Calculated properties

crystal; space group; theory; result
PdMgTeO₆; P3̄1c; r2SCAN; energy separation between the two highest valence bands 0.00 eV
InZnAg₂Mg; P3m1; r2SCAN; "reflectance (λ = 450 nm) 69 %; reflectance (λ = 550 nm) 61 %; reflectance (λ = 633 nm) 57 %; reflectance (λ = 650 nm) 55 %"
BaCaFe4O7; Cc; HSE06; "max abs(m) in Fe atomic spheres 3.74 μB; max abs(m) in O atomic spheres 0.25 μB"
Zr5Rh6Zn; Immm; r2SCAN; "real part of the dielectric function at 633 nm 1.6; imaginary relative permittivity (2nk) at 633 nm 12"
VMgAc₂O₆; R3̄; r2SCAN+U; volume magnetization μ_0M 0.094 T
Ni6PdPt; P4/mmm; r2SCAN; "closest Ni–Ni contact distance 2.56 Å; nearest-neighbour Ni–Pd distance 2.56 Å; nearest-neighbour Ni–Pt distance 2.56 Å"
Ag₂LaO₄; I4₁/a; r2SCAN; "nearest-neighbour Ag–O distance 2.07 Å; nearest-neighbour La–O distance 2.53 Å"
NiFe₂Cr; Cmm2; r2SCAN; density of states at the Fermi level 0.74 per eV per atom
RhCa₂SrO₆; P2₁/c; r2SCAN; "per-atom electron population of the occupied Rh(4d) states 6.4; normalized first moment of the occupied Rh 4d projected density of states about the VBM -4.71 eV; per-atom electron population of the occupied O(2p) states 5.1; normalized first moment of the occupied O 2p projected density of states about the VBM -1.84 eV"
Ga₂Mo₃Ti₃; R32; r2SCAN; enthalpy of formation -0.31 eV atom⁻¹
HfGe₂ (hafnium digermanide); P6₂22; r2SCAN; "Hf 5d partial density of states at the Fermi level per eV per Hf atom 0.57; Ge 4s partial density of states at the Fermi level per eV per Ge atom 0.025; Ge 4p partial density of states at the Fermi level per eV per Ge atom 0.18"
IrCoTiHf; F4̄3m; r2SCAN; "elastic modulus c11 284 GPa; elastic modulus c12 144 GPa; elastic modulus c44 82.8 GPa"